Computed values

At the r2SCAN+rVV10 level, Ag2ZnGeSe2S2 in C2 shows a calculated density of 5.28 g/cm^3, a decomposition energy ΔEd (compound minus competing phases) of 42 meV/atom and an atomisation energy per atom of 3.34 eV per atom.
According to r²SCAN, monoclinic BaPd2S4 in P2_1/m, No. 11 has a calculated density of 4.85 g/cm^3, a decomposition energy ΔEd (compound minus competing phases) of 187 meV/atom and an atomisation energy per atom of 3.97 eV per atom.